Formula  Space group  Functional  Remark  Calculated band gap [eV]
SrCuBi  P4/nmm, tetragonal  PBEsol  -  0.00
In4GeO3  I4/mmm, tetragonal  PBEsol  -  0.00
AgMnI4  C2, monoclinic  r²SCAN  not the ground state  0.00
Pd2AgCu3  Fddd  PBEsol  -  0.00